DFT results

RPBE on r²SCAN geometries predicts that Si-site Ag in orthorhombic NiSi (Pnma) (remark: not checked against measurements) has a solution energy of Ag relative to bulk Ag and bulk Si of 1.67 eV.
HSE06 on r²SCAN geometries gives an extra La atom in hydrogenated amorphous silicon carbonitride (SiCN:H) with 39% H (charge 0, mean over cells' lowest sites) (remark: not checked against measurements; the glass is a bond-switching model) a dissolution energy with respect to a free La atom of -3.84 eV.
optB86b-vdW on r²SCAN geometries gives Ta on Co's site in CoSi2 (Fm-3m) (rich limits set by the pure elements or spontaneous vacancies, ignoring other compounds) (remark: not checked against measurements) an E_sol(Ta), Co-rich, μ_Ta = E_bulk(Ta) of 3.01 eV and an E_sol(Ta), Si-rich, μ_Ta = E_bulk(Ta) of 1.66 eV.
optB86b-vdW on r²SCAN geometries predicts that Zn on Ti's site in TiC (Fm-3m) (remark: not checked against measurements) has a solution energy of Zn relative to bulk Zn and bulk Ti of 6.34 eV.
r²SCAN+rVV10 on r²SCAN geometries predicts that an extra Ru atom in organosilicate glass (SiCOH) with one methyl group to three Si (charge +1, Fermi level at mid-gap, mean over cells' lowest sites) (remark: not checked against measurements; the glass is a bond-switching model) has a solution energy referenced to bulk Ru of 4.86 eV and a dissolution energy with respect to a free Ru atom of -1.81 eV.
DD-PBE0 on r²SCAN geometries gives a single interstitial Li atom in a-In2O3 (charge +1, Fermi level at mid-gap, mean over cells' lowest sites) (remark: not checked against measurements; a learned potential made the glass) a dissolution energy with respect to a free Li atom of -5.23 eV.
DD-PBE0 on r²SCAN geometries predicts that an extra lanthanum atom in phosphosilicate glass with a 1:8 P-to-Si ratio (charge +1, Fermi level at mid-gap, mean over cells' lowest sites) (remark: not checked against measurements; the glass is a bond-switching model) has a dissolution energy with respect to a free La atom of -7.26 eV.
r²SCAN+rVV10 gives one Kr atom in glassy ZrO2 (at one cell's lowest site, centred 2.26 Å from the nearest atom of the undisturbed glass, closest contact Kr to O 2.53 Å) (remark: not checked against measurements; a learned potential made the glass; bonds of the glass change) an incorporation energy relative to the isolated gas species (negative if bound) of 1.94 eV and a ΔZPE of dissolution of 0.03 eV.